monoclinic Mg2CdHgSe4 (Pm) was studied in rVV10 (remark: doubtful: it includes the strain energy of another functional's geometry), where its formation energy from the elements equals -0.67 eV atom⁻¹.
Within BEEF-vdW, Zn4SSe2Te (I-42m) is found to have an electron effective mass of 0.10 mₑ.
Within DFT (r2SCAN), rhombohedral Ba3Sc4O9 (R-3) ((11-20) biaxial strain, ε = +3%) is found to have a mean in-plane stress σ∥ (positive = tensile) of 7.539 GPa.
L12 TiRh3 was studied in WC, where its DOS within ~0.2 eV of EF equals 0.927 states/eV per atom and its mean Fermi speed equals 4.039 10⁵ m/s.
Within SevenNet-l3i5 (machine-learned potential), orthorhombic Pb2CdS3 (Immm) is found to have a G_VRH of 20.71 GPa, a Hill-averaged Young's modulus of 55.68 GPa, a VRH Poisson's ratio of 0.344, a longitudinal sound velocity vl (polycrystalline) of 3.550 km/s, a polycrystalline shear wave velocity of 1.731 km/s and a Debye temperature from elastic wave velocities of 198.2 K.
trigonal Pd2AgSn2 (P-3m1) was studied in DFT (r2SCAN), where its c-axis resistivity scaling figure of merit (ρ0λ) equals 16.52 10⁻¹⁶ Ω m².
Within HISS, trigonal SrMn2Bi2 (P-3m1) (remark: not the ground state) is found to have a G_VRH of 24.14 GPa, a Hill-averaged Young's modulus of 60.20 GPa, a single-crystal elastic constant C11 of 76.27 GPa, a single-crystal elastic constant C12 of 26.50 GPa, a single-crystal elastic constant C13 of 21.49 GPa and a single-crystal elastic constant C33 of 66.62 GPa.
monoclinic Ca2ZrTiO6 (C2/m) was studied in DFT (LDA) (remark: doubtful: it includes the strain energy of another functional's geometry), where its formation energy from the elements equals -3.63 eV atom⁻¹.
Within hybrid DFT (HSE06), rhombohedral Pb4SnSe3Te2 (R3m) (remark: doubtful: the cells may differ in a second way, such as a distortion that only some of them made, so their differences needn't come from the stated change) is found to have a theoretical bandgap energy of 0.74 eV.
orthorhombic ScTi3N4 (Cmmm) was studied in DFT (r2SCAN), where its formation energy from the elements equals -2.00 eV atom⁻¹.
trigonal Al2BAs3 (P3m1) (under 1.5 GPa pressure) was studied in WC, where its V/N equals 19.5 Å^3/atom.
Within DFT (PBEsol), trigonal GaAlNP (P3m1) is found to have a V/N of 15.1 Å^3/atom.
Within DFT (r2SCAN), tetragonal ZrNbSb (I4/mmm) ((100) biaxial strain, ε = -1%) is found to have a lowest q = 0 optical phonon frequency ν_opt (minus sign if imaginary) of 87.04 cm-1.
tetragonal BaMgAl (I4/mmm) was studied in HSEsol, where its B0 equals 27 GPa.
tetragonal Na2MgGeTe4 (I-4) was studied in PBEsol0, where its theoretical minimum vertical band gap equals 2.642 eV.
trigonal InGaPAs (P3m1) (under biaxial strain of +1.6% in the (10-10) plane, other dimensions fixed) was studied in r²SCAN-L (remark: doubtful: the gap is so narrow that the bands may be crossed or inverted), where its theoretical bandgap energy equals 0.06 eV.
trigonal Ca2Ni3 (P-3m1) (cell parameters taken from Sr2Ni3) was studied in hybrid DFT (HSE06), where its theoretical bandgap energy equals 0.00 eV.
Within DFT (r2SCAN), rhombohedral SrCu (R-3m) (uniaxial [0001] strain of -3%, laterally clamped) is found to have a mean nearest-neighbour (NN) spacing of 2.820 Å, a distance from strontium to the closest atom in its first coordination shell of 3.165 Å and a longest center-to-vertex distance in the Sr coordination polyhedron of 3.173 Å.
Within DFT (PBEsol), orthorhombic W3Cr (Cmmm) is found to have a lowest q = 0 optical phonon frequency ν_opt (minus sign if imaginary) of 97.46 cm-1.
cubic Pb4GeSn3 (P-43m) was studied in DFT (r2SCAN) (remark: without LO-TO splitting), where its highest phonon wavenumber at q = 0 (without LO–TO splitting) equals 170 cm-1.
Experiment gives HGaO2 (α, Pnma) an optical gap of 5.27 eV (direct allowed transition, sol-gel dip-coated film on quartz, UV-VIS absorption). rhombohedral HGaO2 (R-3m) (cell parameters taken from HAlO2) was studied in hybrid DFT (HSE06), where its theoretical minimum vertical band gap equals 6.549 eV.
Within r²SCAN+SOC, tetragonal CdHgSe2 (P4/mmm) is found to have a DOS within ~0.4 eV of EF of 0.270 states/eV per atom.
Within r²SCAN+SOC, trigonal SrCa2Bi2 (P-3m1) is found to have a hole effective mass (harmonic mean over directions) of 0.282 mₑ.
SnGeSiO6 (P312) was studied in r²SCAN+D3(BJ)-ATM, where its total (electronic + ionic) dielectric constant equals 11.4.